DFT results

amorphous In-Ga oxide (In:Ga = 1:5), Ga atom (bonded to 4 O at 1.82 to 1.93 Å), defect-free, quenched sample 8 by LAK on r²SCAN geometries (remark: such values missed their lab check; a learned potential made the glass) -> nuclear quadrupole coupling constant C_Q of ⁷¹Ga 33.8 MHz
amorphous Ga-Zn-O with Ga:Zn = 2:1, Ga atom (bonded to 4 O; 3.14 Å from the defect) at interstitial H (charge +1; as a hydroxyl; nearest metals Ga at 2.4 Å, Zn at 2.5 Å, Zn at 2.6 Å, Ga at 2.8 Å and Ga at 3.1 Å) by LAK on r²SCAN geometries (remark: such values missed their lab check; a learned potential made the glass) -> nuclear quadrupole coupling constant C_Q of ⁷¹Ga -22.7 MHz
amorphous Ga-Zn oxide (Ga:Zn = 1:1), Ga atom (with a share of the trapped electrons; neighbours O at 1.82, 1.90 and 2.00 Å; nearest metal Zn at 2.39 Å; 1.39 Å from the defect) at an O vacancy (charge 0; the missing O was bonded to 2 Ga and 1 Zn; nearest metals Ga at 1.4 Å, Zn at 1.8 Å, Ga at 2.0 Å, Zn at 3.1 Å and Zn at 3.2 Å) by DFT (r2SCAN) (remark: such values missed their lab check; a learned potential made the glass) -> nuclear quadrupole coupling constant C_Q of ⁷¹Ga -33.1 MHz, quadrupolar asymmetry 0.47
amorphous Ga-Zn-O with Ga:Zn = 5:1, Ga atom (bonded to 4 O; 3.44 Å from the defect) at an O vacancy (charge +2; the missing O was bonded to 3 Ga; nearest metals Ga at 1.6 Å, Ga at 2.2 Å, Ga at 2.6 Å, Ga at 3.3 Å and Ga at 3.4 Å) by DFT (r2SCAN) (remark: such values missed their lab check; a learned potential made the glass; includes a lasting rearrangement of the glass) -> nuclear quadrupole coupling constant C_Q of ⁷¹Ga 11.3 MHz, quadrupolar asymmetry 0.50
amorphous In-Ga-O with In:Ga = 3:1, Ga atom (bonded to 5 O at 1.90 to 2.10 Å), quenched structure 8, no defects by r²SCAN with semicore states (remark: such values missed their lab check; a learned potential made the glass) -> nuclear quadrupole coupling constant C_Q of ⁷¹Ga 18.9 MHz
amorphous-phase Ga2O3, Ga atom (bonded to 5 O; 3.78 Å from the defect) at an O vacancy holding one H (charge +1; as H on metal; the missing O was bonded to 3 Ga; nearest metals Ga at 1.9 Å, Ga at 1.9 Å, Ga at 2.2 Å, Ga at 3.2 Å and Ga at 3.4 Å) by LAK on r²SCAN geometries (remark: such values missed their lab check; a learned potential made the glass) -> nuclear quadrupole coupling constant C_Q of ⁷¹Ga -10.9 MHz
amorphous Ga-Zn-O with Ga:Zn = 1:2, Ga atom (neighbours O at 1.79, 1.80, 1.85 and 1.87 Å; nearest metal Zn at 3.21 Å; 2.52 Å from the defect) at interstitial H (charge +1; as a hydroxyl; nearest metals Zn at 2.5 Å, Ga at 2.5 Å, Zn at 2.6 Å, Zn at 2.9 Å and Zn at 3.1 Å) by DFT (r2SCAN) (remark: such values missed their lab check; a learned potential made the glass) -> nuclear quadrupole coupling constant C_Q of ⁷¹Ga -11.8 MHz, quadrupolar asymmetry 0.87
a-In–Ga–Zn–O with cation ratio In:Ga:Zn = 3:2:1, Ga atom (bonded to 5 O at 1.85 to 2.07 Å), quenched structure 5, no defects by LAK on r²SCAN geometries (remark: such values missed their lab check; a learned potential made the glass) -> nuclear quadrupole coupling constant C_Q of ⁷¹Ga 20.2 MHz
a-In–Ga–Zn–O with cation ratio In:Ga:Zn = 1:2:1, Ga atom (bonded to 4 O; 3.79 Å from the defect) at an O vacancy with one H 2.4 Å away (charge -1; as H on metal; the missing O was bonded to 3 Ga; the metals nearest to the vacant site are Ga at 1.4 Å, Zn at 2.0 Å, Ga at 2.3 Å, Zn at 3.0 Å and Ga at 3.2 Å) by DFT (r2SCAN) (remark: such values missed their lab check; a learned potential made the glass; metals trap two of the electrons, and in HSE06 such forms are almost never as stable as charge +1; the sign means little, as η is near 1) -> nuclear quadrupole coupling constant C_Q of ⁷¹Ga -10.4 MHz, quadrupolar asymmetry 0.97
amorphous In-Ga-O with In:Ga = 1:2, Ga atom (bonded to 4 O at 1.82 to 1.92 Å) (the higher in coupling of 2 such), quenched structure 6, no defects by LAK on r²SCAN geometries (remark: such values missed their lab check; a learned potential made the glass) -> nuclear quadrupole coupling constant C_Q of ⁷¹Ga 22.5 MHz
amorphous In-Ga-Zn oxide (In:Ga:Zn = 2:3:1), Ga atom (bonded to 4 O; 3.93 Å from the defect) at an O vacancy (charge 0; the missing O was bonded to 2 Ga and 1 Zn; nearest metals Ga at 0.9 Å, Ga at 2.0 Å, Zn at 2.2 Å, Zn at 2.9 Å and Ga at 3.2 Å) by DFT (r2SCAN) (remark: such values missed their lab check; a learned potential made the glass; includes a lasting rearrangement of the glass) -> nuclear quadrupole coupling constant C_Q of ⁷¹Ga 13.2 MHz, quadrupolar asymmetry 0.67
amorphous In-Ga-Zn oxide (In:Ga:Zn = 1:4:1), Ga atom (bonded to 5 O at 1.86 to 2.12 Å), defect-free, quenched sample 7 by LAK on r²SCAN geometries (remark: such values missed their lab check; a learned potential made the glass; the sign means little, as η is near 1) -> nuclear quadrupole coupling constant C_Q of ⁷¹Ga -18.2 MHz